Calculations on In₃Ga₅Se₄S₄ (space group No. 6) with rVV10 yield a theoretical bandgap of 0.41 eV.
Calculations on a neutral missing Al atom (v_Al) in Fe₇Al₂ (space group No. 164) (36-atom cell) with r2SCAN yield a density of states within about 0.4 eV of the Fermi energy of 0.568 states/eV per atom, a spin polarization ratio near the Fermi energy of -35.54 %, a net spin magnetisation per cell of 67.33 μ_B and a max. atomic spin moment m_s of 2.696 μ_B.
Calculations on TaVSi (space group No. 129) with PBEsol yield a lowest q = 0 optical phonon frequency ν_opt (minus sign if imaginary) of 106.7 cm^-1.
Calculations on the (10-10) surface of CaCuBi (space group P63mc) (8.0 Å film) with MACE-MPA-0 (machine-learned potential) yield a specific surface energy of 0.76 J m-2.
Calculations on the (010) surface of RbAgHgSe2 (space group C2/m) (6.6 Å film) with PBEsol yield a theoretical bandgap of 1.07 eV.
Calculations on the (11-20) surface of MgLaSc2Pd4 (space group R-3m) (9.1 Å film) with r2SCAN yield a specific surface energy of 1.21 J m-2.
With PBEsol, we obtain for Sc₂AsO (space group No. 166) a bulk modulus B_0 of 123 GPa.
With HSE06, we obtain for the (010) surface plane of CoCu₂Al₄ (space group No. 8) (4.1 Å film) a density of states within about 0.2 eV of the Fermi energy of 0.259 states/eV per atom and a max. atomic spin moment m_s of 1.746 μ_B.
With HSE06, we obtain for a P substitutional on Ge (P_Ge) in GeSi₇ (space group No. 12) (1 in 6) a theoretical highest occupied to lowest unoccupied eigenvalue gap of 0.000 eV.
With WC, we obtain for BaRh₆Si₄ (space group No. 187) an E_form of -0.85 eV per atom.
Calculations on a neutral missing Au atom (v_Au) (site 3 of 3) in NiAu₅Cu₆ (space group No. 65) (36-atom cell, from the pure elements) with r2SCAN+rVV10+SOC (remark: doubtful: it includes the strain energy of another functional's geometry) yield a formation energy E_f of 1.33 eV.
Calculations on a neutral N interstitial in Ca2VN3 (space group Cmc21) (36-atom cell) with HSE06 yield a theoretical widest band gap in the vicinity of the Fermi level of 2.389 eV, a theoretical highest occupied to lowest unoccupied eigenvalue gap of 2.389 eV, a net spin magnetisation per cell of 1 μ_B and a max. atomic spin moment m_s of 0.250 μ_B.
With PBEsol, we obtain for the (112̄0) surface plane of Pb₂CdSnSe₄ (space group No. 160) (4.2 Å film) a theoretical direct band gap of 1.544 eV.
With PBEsol+DMFT, we obtain for a Zn substitutional on Cu (Zn_Cu) in BaLaCuO₄ (space group No. 107) (1 in 5) a maximum long-time d-shell magnetic moment in the paramagnetic phase of 0.173 μ_B and a maximum equal-time d-shell moment of 0.912 μ_B.
Calculations on the (101) surface plane of V₄Fe₅Ga (space group No. 123) (8.4 Å film) with r2SCAN (remark: doubtful) yield a mean nearest-neighbor separation of 2.491 Å, a geometric slab thickness excluding atomic radii of 8.060 Å and a shortest interatomic distance of 2.381 Å.
Calculations on the (112̄0) surface plane of Mg₂SeTe (space group No. 160) (15.3 Å film) with PBEsol yield a specific surface energy of 0.38 J m-2.